r2SCAN gives tetragonal CuTaSi2 [P4/nmm] a DOS at EF of 0.16 per eV per atom.

r2SCAN+rVV10 gives monoclinic In4Se5S [C2/m] a DOS at EF of 0.008 per eV per atom.

r2SCAN+rVV10 predicts that tetragonal Bi8Ni3Y4 [P-4m2] has a DOS at EF of 0.49 per eV per atom.

r2SCAN gives tetragonal AlPt3Sr2Ge4 [P-4m2] a DOS at EF of 0.36 per eV per atom.

r2SCAN predicts that tetragonal Ru4LaP4 [P4/mmm] has a DOS at EF of 0.44 per eV per atom.

r2SCAN predicts that Y6P3TeSe2 [C2/m] has a DOS at EF of 0.35 per eV per atom.

r2SCAN+rVV10 gives monoclinic Tl5AsTe [P2_1/m] a DOS at EF of 0.17 per eV per atom.

r2SCAN gives tetragonal GaZnLa2 [P4/mmm] a DOS at EF of 0.97 per eV per atom.

r2SCAN predicts that tetragonal GaNbIr2 [P4/mmm] has a DOS at EF of 0.39 per eV per atom.

r2SCAN predicts that La2AuZn5 [Cmcm] has a DOS at EF of 0.61 per eV per atom.

r2SCAN predicts that rhombohedral AuPtPd2Ba6 [R3] has a DOS at EF of 0.65 per eV per atom.

r2SCAN gives monoclinic InMn8Nb3 [Cm] a DOS at EF of 0.81 per eV per atom.

r2SCAN gives orthorhombic Zr3HfSc4 [Pmn2_1] a DOS at EF of 1.22 per eV per atom.

r2SCAN predicts that tetragonal Ag8Cu4La [I4/mmm] has a DOS at EF of 0.34 per eV per atom.

r2SCAN gives orthorhombic Al4Ni2LuCa [Amm2] a DOS at EF of 0.46 per eV per atom.

r2SCAN gives tetragonal Pt4ZrCa2Ge3 [P-4m2] a DOS at EF of 0.52 per eV per atom.